Calculated properties

* Q³ α-cristobalite SiO₂(101) surface (4.9 SiOH nm⁻²), band of the C-C stretch of CH bonded to two C and Ru (the lower in wavenumber of 2 such; one mode per cell) at the reacting site after the step O-H* + RuCp2 → O-Ru(C5H5)* + CpH, slab model with a cell area of 1.6 nm²: r²SCAN+rVV10 (remark: not checked against measurements; the product may have lower forms) IR intensity per cell with the field normal to the surface 5.2 km/mol
* Si(100)-(2×1), with one H on each dimer atom, band of the C-H stretch of CH bonded to two C (2 modes per cell) at the reacting site after the step Si-H* + Ir(acac)3 → Si-Ir(acac)2* + Hacac, 1.2 nm² cell: r²SCAN+rVV10 (remark: not checked against measurements; the product may have lower forms) IR intensity per cell with the field normal to the surface 3.1 km/mol